When AlMeCl2 adsorbed on bare W(110) (adsorbed without dissociation, 0.88/nm²) is calculated with rev-vdW-DF2 (remark: at best metastable, as a reacted form is lower in r2SCAN+rVV10), the shortest bond from adsorbate Al to surface W is 2.71 Å.